Calculated properties

NH₂/NH-terminated β-Si₃N₄(0001) with 6.0 NH₂ nm⁻² and 6.0 NH nm⁻², surface N atom (bonded to H and Si, and to Si of the adsorbate; donating an H bond to N; level with the adsorbate-free surface's top heavy atom) beside the adsorbed product of the step N-SiH2(NEt2)* + NH2 → N-SiH(NH2)(NEt2)* + H (earlier: SiH2(NEt2)2 binds at N-H and loses NEt2 as HNEt2), areal coverage of 0.67 per square nanometer; r²SCAN ΔSCF on r²SCAN+rVV10 geometries (remark: its lab check passed, but had no case like this; the product may have lower forms); N 1s binding energy (referenced to the vacuum level of the adsorbate-free surface, calibrated to one measured line): 401.28 eV; N 1s core-level shift with respect to the substrate line: 0.86 eV; initial-state part of BE(N 1s) − BE(substrate N 1s): 0.40 eV; final-state contribution to the N 1s core-level shift relative to the substrate peak: 0.46 eV
amorphous Al2O3 with 7.2 OH per nm², N atom (in C16H41N4Ta; bonded to H, 2 C and Ta) of reacted Ta(NtBu)(NEt2)3 (turned into C16H41N4Ta (with H2 from the slab, on O)), coverage 0.45 per nm²; PBEsol ΔSCF on r²SCAN+rVV10 geometries (remark: its lab check passed, but had no case like this; one small patch, and a learned potential made the glass; the surface is metastable, as it has a lower form; other products may be lower); N 1s binding energy (referenced to the vacuum level of the adsorbate-free surface, calibrated to one measured line): 404.97 eV